DFT results

We ran DFT-PBEsol on a neutral Ca interstitial in Ca5InGa2 (Fmmm) (32-atom cell, from the pure elements) and found that its energy of formation is 0.8 eV.
When a neutral C vacancy (site 3 of 4) in trigonal TiTa₂C₃ (P3̄m1) (48-atom supercell, referenced to the pure elements) is calculated with DFT-PBEsol, the energy of formation is 0.8 eV.